First-principles data

Task: estimate the LDA result for Sr<sub>2</sub>NiZnN in P4/mmm.
Answer: density of states within about 0.2 eV of the Fermi energy 0.656 states/eV per atom